1. Na2NiCl4 in I41/amd, +1.5% biaxial strain in the (001) plane: PBEsol lattice strain perpendicular to the (001) planes -2.049 %
2. CdCu2O6Sn3 in P4mm, biaxial ε_∥ = -0.75%, (001) plane: PBE+D3(BJ) lattice strain perpendicular to the (001) planes 1.025 %